First-principles data

With HSE06, we obtain for P at the O position in alpha-niobium dioxide (on the 16f site with 3 Nb neighbours at a mean 2.04 Å) a closest phosphorus–niobium distance, charge state +1 of 2.28 Å, a P dopant offset from the lattice site at q = +1 of 0.60 Å, a closest phosphorus–niobium distance, charge state 0 of 2.29 Å, a P dopant offset from the lattice site at q = 0 of 0.72 Å, a closest phosphorus–niobium distance, charge state -1 of 2.21 Å and a P dopant offset from the lattice site at q = -1 of 0.10 Å.